Computed values

When MgLaY (I4mm) (+1.12% shear deformation between [110] and [001]) is calculated with HSE12, the DOS near EF (about ±0.4 eV) is 0.911 states/eV per atom, the elastic strain energy is 0.406 meV atom⁻¹ and the shear stress is 0.373 GPa.

We ran LDA on Ti2CoAl8 (P4/mmm) and found that its DOS near EF (about ±0.4 eV) is 0.462 states/eV per atom.

When Zr2TaIr (Cmmm) is calculated with PBEsol, the DOS near EF (about ±0.4 eV) is 0.906 states/eV per atom and the maximum zone-centre phonon frequency ω_max of the modelled cell is 218.1 1/cm.

When tungsten monohydride (P63/mmc) is calculated with r2SCAN-L, the DOS near EF (about ±0.4 eV) is 0.376 states/eV per atom.

We ran r²SCAN on Ca2LaSe3 (C2/m) and found that its DOS near EF (about ±0.4 eV) is 0.282 states/eV per atom.

When W3TiV2C6 (P3m1) is calculated with r²SCAN, the DOS near EF (about ±0.4 eV) is 0.474 states/eV per atom.

We ran SOGGA on TiRu (P4/mmm) and found that its DOS near EF (about ±0.4 eV) is 0.276 states/eV per atom.

When VGa (P21/m) is calculated with r2SCAN+rVV10+SOC, the DOS near EF (about ±0.4 eV) is 0.543 states/eV per atom.

When Zn3LaAl8 (P3m1) (keeping the Mg3LaAl8 lattice) is calculated with HISS, the DOS near EF (about ±0.4 eV) is 0.374 states/eV per atom.

We ran r²SCAN on ZnAg3Zr4Bi4 (I4mm) and found that its DOS near EF (about ±0.4 eV) is 0.736 states/eV per atom.

When LiIrNiGa (Imm2) is calculated with PBEsol, the DOS near EF (about ±0.4 eV) is 0.378 states/eV per atom and the maximum zone-centre phonon frequency ω_max of the modelled cell is 480.9 1/cm.

We ran LDA on L21 TiFe2Sn and found that its DOS near EF (about ±0.4 eV) is 0.565 states/eV per atom.

We ran PBEsol on Ge5Sb3 (Pm-3m) and found that its DOS near EF (about ±0.4 eV) is 0.487 states/eV per atom and its maximum zone-centre phonon frequency ω_max of the modelled cell is 159.1 1/cm.

We ran r²SCAN on Ga5Al3N7Sb (P3m1) and found that its DOS near EF (about ±0.4 eV) is 0.068 states/eV per atom.

We ran HSEsol on 1T-niobium disulfide (P-3m1) and found that its DOS near EF (about ±0.4 eV) is 0.437 states/eV per atom.

We ran r²SCAN on ordered Mo0.25W0.75C (Cm) and found that its DOS near EF (about ±0.4 eV) is 0.430 states/eV per atom, its GH is 88.28 GPa, its Young's modulus (Voigt–Reuss–Hill average) is 230.0 GPa, its maximum zone-centre phonon frequency ω_max of the modelled cell is 678.5 1/cm, its formation energy referenced to the Cmcm phases of WC and MoC is -4.390 meV atom⁻¹ and its polycrystalline Poisson's ratio ν (Hill average) is 0.303.

We ran r2SCAN+SOC on ordered Ta0.5Nb0.5VAl (Imm2) and found that its DOS near EF (about ±0.4 eV) is 0.792 states/eV per atom and its formation energy referenced to the Imma phases of TaVAl and NbVAl is 2.458 meV atom⁻¹.

When Ca4InGa5Si2 (Imm2) is calculated with HSE06, the DOS near EF (about ±0.4 eV) is 0.288 states/eV per atom.

We ran PBEsol+SOC on ZrNb2TaS8 (P3m1) and found that its DOS near EF (about ±0.4 eV) is 0.576 states/eV per atom.

When 4Hb-tantalum disulfide (-1% equibiaxial strain in (0001)) is calculated with rVV10, the DOS near EF (about ±0.4 eV) is 0.533 states/eV per atom, the elastic strain energy is 2.800 meV atom⁻¹ and the average in-plane normal stress (+ tensile, − compressive) is -2.311 GPa.

We ran r²SCAN on Sn7Ge6PbSi2 (Pm) and found that its DOS near EF (about ±0.4 eV) is 0.079 states/eV per atom and its formation energy referenced to the Pm phases of Sn7Ge6Si3 and Sn7Ge6Pb3 is 16.60 meV atom⁻¹.

When Zn2Pb2BiAsSb2 (P1) is calculated with SG4, the DOS near EF (about ±0.4 eV) is 0.224 states/eV per atom and the formation energy referenced to the Cc phases of ZnPbAsSb and ZnPbBiSb is 2.265 meV atom⁻¹.

We ran PBEsol on YLuH4 (P4/nmm) (2/2 superlattice) and found that its DOS near EF (about ±0.4 eV) is 0.206 states/eV per atom, its GH is 57.61 GPa, its Young's modulus (Voigt–Reuss–Hill average) is 143.1 GPa, its polycrystalline Poisson's ratio ν (Hill average) is 0.242, its longitudinal wave velocity of the polycrystalline aggregate is 4.960 km/s and its aggregate shear-wave velocity VS is 2.893 km/s.

When SrMgAg2Al2 (C2/m) is calculated with SOGGA, the DOS near EF (about ±0.4 eV) is 0.412 states/eV per atom.

When WHf3Se8 (P-6m2) is calculated with LDA, the DOS near EF (about ±0.4 eV) is 0.255 states/eV per atom.

We ran MN15-L on Zr3Te4Se2 (Cm) and found that its DOS near EF (about ±0.4 eV) is 0.228 states/eV per atom.

When In2CuGa3O6 (C2/m) (+3% biaxial (001) strain at constant perpendicular cell length) is calculated with HSE06, the DOS near EF (about ±0.4 eV) is 0.152 states/eV per atom, the elastic strain energy is 20.95 meV atom⁻¹ and the average in-plane normal stress (+ tensile, − compressive) is 8.367 GPa.

When Mg6IrRh2Cu3 (C2/m) (at 12 GPa) is calculated with LDA, the DOS near EF (about ±0.4 eV) is 0.313 states/eV per atom.

When SnMo3S6Te2 (P3m1) is calculated with rev-vdW-DF2, the DOS near EF (about ±0.4 eV) is 0.148 states/eV per atom.

When rhodium aluminide (R-3m) is calculated with r²SCAN, the DOS near EF (about ±0.4 eV) is 0.325 states/eV per atom, the GH is 118.2 GPa, the Young's modulus (Voigt–Reuss–Hill average) is 300.1 GPa, the C11 is 377.1 GPa, the C12 is 139.4 GPa and the C13 is 134.1 GPa.

When LuScTi4Co6 (I4/mmm) is calculated with PBEsol, the DOS near EF (about ±0.4 eV) is 0.939 states/eV per atom, the spin polarisation in the vicinity of the Fermi level is -1.53 % and the largest local spin magnetic moment μ_spin is 0.229 Bohr magnetons.

We ran r²SCAN on HfFePt2 (P4/mmm) and found that its DOS near EF (about ±0.4 eV) is 0.458 states/eV per atom, its spin polarisation in the vicinity of the Fermi level is -53.91 %, its maximum zone-centre phonon frequency ω_max of the modelled cell is 210.4 1/cm and its largest local spin magnetic moment μ_spin is 2.656 Bohr magnetons.